- aqueous cleavage of the Ti-N bond of Ti(OH)3-NHTi(OH)3 (a cluster model of the oxidised surface of a nitride of Ti) by two HF, 3 further explicit waters, etchant at 1 mol/L, its parts already together, a path on which the metal first binds the new group: ωB97M-V/SMD//B3LYP-D4 (remark: this method missed its lab check; includes the metal's uptake of water; the metal may hold too few waters; forms with a further bridge, which can be much lower, were left out) relative free energy of the product complex (PC) at 25 °C, with the sum of the isolated reactants set to zero -177.6 kJ/mol
- inward transport of atomic nitrogen at the NiAl (100) facet terminated by aluminum, the most weakly bound atom of an adsorbed layer of 10.6 N atoms/nm² (7 per cell), with the others left on the surface, from its most stable site on the surface to that up to 2.15 Å deep: rev-vdW-DF2 + harmonic transition-state theory (remark: not checked against measurements) decadic logarithm of the 200 °C rate coefficient in s⁻¹ -46.6, decadic logarithm of the 300 °C rate coefficient in s⁻¹ -36.2, decadic logarithm of the 400 °C rate coefficient in s⁻¹ -28.9